| formula | space group | system | theory | result |
|---|---|---|---|---|
| (010)-oriented Sc5Sb4Te surface | Immm, No. 71 | - | r2SCAN+rVV10 | surface energy 0.69 J/m² |
| elpasolite BiAgCs2Cl6 | - | - | r2SCAN+rVV10 | electrons' distance to the next band at their edge 2.00 eV; holes' least distance to the next band, among the states near their edge 0.66 eV; hole mass in the lightest direction 0.46 mₑ; hole mass in the heaviest direction 0.46 mₑ; distance from the holes' edge to the other spin's 0.00 eV; holes' distance to the next band at their edge 0.76 eV |
| Ba2Si3O8 | P21/c, No. 14 | - | HSE06 hybrid DFT | calculated band gap 6.35 eV |
| ZnMgSi2P4 | I-4, No. 82 | - | HSEsol | formation energy -0.42 eV per atom |
| Mg2Si2Sb3P | C2, No. 5 | temperature: 300, mass of: Si, mass: 72.6 | Boltzmann equation in r2SCAN, with Si's mass set to 72.6 | share of the lattice thermal conductivity that is tunnelling between modes at 300 K by the Boltzmann equation in r2SCAN, with one element's mass changed 0.50 %; share of the heat-carrying phonons' scattering that is by four-phonon collisions at 300 K by the Boltzmann equation in r2SCAN, with one element's mass changed 9.4 %; free path beyond which half of the heat is carried at 300 K by the Boltzmann equation in r2SCAN, with one element's mass changed 238.4 nm; lattice thermal conductivity along a at 300 K by the Boltzmann equation in r2SCAN, with one element's mass changed 10.59 W/(m K); lattice thermal conductivity along b at 300 K by the Boltzmann equation in r2SCAN, with one element's mass changed 10.13 W/(m K); lattice thermal conductivity along c at 300 K by the Boltzmann equation in r2SCAN, with one element's mass changed 9.48 W/(m K) |
| perovskite TaKO3 | - | - | r2SCAN meta-GGA | magnetic moment 0.00 μB per atom |
| Li2ZnSnSe4 | Pc | (011) surface | r2SCAN+rVV10 | surface energy 0.41 J/m² |
| Bi2CdSr | I4/mmm, No. 139 | - | r2SCAN meta-GGA | formation energy -0.58 eV per atom |